Computed values

Sr3Sc4O9 (space group R3) by MACE-MPA-0 (machine-learned potential) → formation energy -3.40 eV/atom
monoclinic SnSi6CGe6 (space group Cm, monoclinic) by HSE06 (remark: doubtful: it includes the strain energy of another functional's geometry) → formation energy 0.17 eV/atom
trigonal RbLiGeF6 (space group P312, trigonal) by HSE06 → formation energy -2.88 eV/atom
orthorhombic TiVB2 (space group Amm2, orthorhombic) by PBEsol → formation energy -0.89 eV/atom